First-principles data

According to DFT-LDA, a sheet of W2MoS5Se (Cm) (2 layers) (remark: doubtful) has an ionization potential of 5.24 eV.
At the PW91 level, a two-dimensional (2D) nanosheet of Al2BN3 shows an ionization potential of 5.36 eV.
According to HSE06@PBE, the (0001) surface of β-Si3N4 (P63/m) (7.3 Å film) has an ionization potential of 6.68 eV.
According to DFT (PBEsol), the (10-10) ordered Si0.5Ge0.5 surface (R-3m, #166) (4.6 Å film, hydrogen-capped) has an ionization potential of 5.03 eV.
At the optB88-vdW level, the (11-20) SnGe2Se2Te surface (P3m1, #156) (6.2 Å film) shows an ionization potential of 5.10 eV.
At the DFT (PBE) level, the (010) surface of silica (SiO2) (Pna2_1, #33) (7.1 Å film) shows an ionization potential of 8.05 eV. Experimentally, SiO2 (amorphous) has an ionisation energy of 9.4 eV.
At the r2SCAN meta-GGA level, the (11-20) CaAlAs surface (P3m1, #156) (7.9 Å film) shows an ionization potential of 3.34 eV.
According to r2SCAN meta-GGA, the (11-20) ordered Cd0.5Zn0.5Se surface (R3m, #160) (6.2 Å film) has an ionization potential of 5.92 eV.